{"formula": "β-Si3N4(0001) with 6.0 NH2 and 6.0 NH per nm²", "case": "reaction N-H* + SiH2(NEt2)2 → N-SiH2(NEt2)* + HNEt2 (first ligand exchange), 1.50 nm² cell", "xc": "r2SCAN+rVV10", "bond distance of the new Si-N bond in the product state [angstrom]": 1.71}
{"formula": "methylated amorphous SiO₂ with 2.8 Si-CH₃/nm² and 1.4 OH/nm² (model of SiOCH)", "case": "reaction OH* + aniline → NHPh* + H2O, 1.45 nm² supercell", "xc": "r2SCAN+rVV10", "remark": "one patch of a glass that a learned potential made; the slab may have a lower form", "product-state length of the newly formed Si–N bond [angstrom]": 1.70}